(001) orthorhombic Mo6Nb5Ti surface [Immm, No. 71], 6.8 Å thick layer by GGA-PBEsol => density of states within about 0.2 eV of the Fermi energy 1.179 states/eV per atom
Si5C3 [P3m1], (11-20) surface, 7.9 Å film by r²SCAN => density of states within about 0.2 eV of the Fermi energy 0.216 states/eV per atom
AlB2-type HfB2 [P6/mmm], (10-11) surface, 19.2 Å film by HSE03 => density of states within about 0.2 eV of the Fermi energy 0.135 states/eV per atom
(10-10) rhombohedral Al2GaNi4Y surface [R-3m, No. 166], 5.8 Å thick layer by r2SCAN+rVV10 => density of states within about 0.2 eV of the Fermi energy 0.591 states/eV per atom
rhombohedral Ta2W5 [R-3m, No. 166] by HSE => density of states within about 0.2 eV of the Fermi energy 0.315 states/eV per atom
(001) orthorhombic Ba3CaMg surface [Cmcm, No. 63], 9.3 Å thick layer by r2SCAN+SOC => density of states within about 0.2 eV of the Fermi energy 1.538 states/eV per atom
AgCuGa4 [P4/mmm], (101) surface, 10.2 Å film by HSE => density of states within about 0.2 eV of the Fermi energy 0.292 states/eV per atom
(001) tetragonal CoNi2 surface [I41/amd, No. 141], 10.3 Å thick layer by BEEF-vdW => density of states within about 0.2 eV of the Fermi energy 1.418 states/eV per atom, largest local spin magnetic moment μ_spin 1.985 μB
Co3Pt4Ni [I4/mmm], (100) surface, 3.8 Å film by HSE => density of states within about 0.2 eV of the Fermi energy 0.265 states/eV per atom, spin polarization near the Fermi level -39.82 %, largest local spin magnetic moment μ_spin 2.566 μB
(100) tetragonal Co2Si2W surface [I4/mmm, No. 139], 5.3 Å thick layer by GGA-PBEsol => density of states within about 0.2 eV of the Fermi energy 0.964 states/eV per atom
(010) monoclinic Fe5Ni surface [C2/m, No. 12], 7.3 Å thick layer by HSE (remark: not the ground state; doubtful) => density of states within about 0.2 eV of the Fermi energy 0.388 states/eV per atom
Nb5Mo3 [P4/mmm], (110) surface, 6.8 Å film by GGA-PBEsol (remark: doubtful) => density of states within about 0.2 eV of the Fermi energy 1.002 states/eV per atom